First-principles data

Calculations on trigonal Sc2Pt3Sn [No. 164] with r2SCAN yield a resistivity times mean free path along worst axis of 17.7 ×10⁻¹⁶ Ω m². Calculations on In2Te3 [P-3m1] with r²SCAN+rVV10 yield a resistivity times mean free path along worst axis of 46.6 ×10⁻¹⁶ Ω m². Calculations on Y10In3As3 [P-62m] with r2SCAN yield a resistivity times mean free path along worst axis of 82.1 ×10⁻¹⁶ Ω m² and a spin polarisation of current of 53 %. Calculations on tetragonal MnPdPtZn [No. 119] with r2SCAN yield a resistivity times mean free path along worst axis of 32.2 ×10⁻¹⁶ Ω m². With r2SCAN, we obtain for rhombohedral Y8Ge3Se4S [No. 166] a resistivity times mean free path along worst axis of 29.2 ×10⁻¹⁶ Ω m². With r2SCAN, we obtain for monoclinic CaAu6In5 [No. 12] a resistivity times mean free path along worst axis of 23.7 ×10⁻¹⁶ Ω m². Calculations on monoclinic CaRh3 [No. 12] with r2SCAN yield a resistivity times mean free path along worst axis of 26.8 ×10⁻¹⁶ Ω m². With r2SCAN, we obtain for orthorhombic PuNiC2 [No. 38] a resistivity times mean free path along worst axis of 84.8 ×10⁻¹⁶ Ω m². With r²SCAN+rVV10, we obtain for Ca6RhPd [C2/m] a resistivity times mean free path along worst axis of 38.4 ×10⁻¹⁶ Ω m² and a spin polarisation of current of -11 %. Calculations on orthorhombic Fe2Ga [No. 62] with r2SCAN yield a resistivity times mean free path along worst axis of 15.3 ×10⁻¹⁶ Ω m² and a spin polarisation of current of 75 %. With r2SCAN, we obtain for orthorhombic LaCuZnAl2 [No. 44] a resistivity times mean free path along worst axis of 14.6 ×10⁻¹⁶ Ω m². With r2SCAN, we obtain for tetragonal Ir2MoSi [No. 123] a resistivity times mean free path along worst axis of 23.0 ×10⁻¹⁶ Ω m².